Calculated properties

* Ru substitution for Si at the (103)[010] symmetric tilt GB in C11b-type WSi<sub>2</sub>, one solute atom per 1.00 nm²: GGA-PBEsol (remark: not checked against measurements; the solute relaxes over 1 Å off that site) segregation energy from a substitutional site in bulk WSi2 (negative if bound) (most stable site) -1.78 eV
* monoclinic ZrO<sub>2</sub> in P2<sub>1</sub>/c, no. 14, scandium–vacancy complex (Sc<sub>Zr</sub>–V<sub>O</sub>), charge 0, spin 1/2, on the O site with 3 Zr at a mean 2.09 Å, about C1 symmetry, nucleus: Zr with 6 O at 2.04 to 2.26 Å, with the most spin: PBEsol on HSE06 geometries (remark: hardly checked against measurements for such a metal; the orbital term is left out, and may be large; the isotropic part lacks core polarization) axial ⁹¹Zr hyperfine coupling b (A∥ = a + 2b) -14.5 MHz